Calculations on Ni2Pd2Pt2Si3 [Amm2, No. 38] with WC (remark: doubtful: it includes the strain energy of another functional's geometry) yield a mixing energy relative to Pd4Pt2Si3 and Ni4Pt2Si3 in the Amm2 structure of 47.55 meV per atom.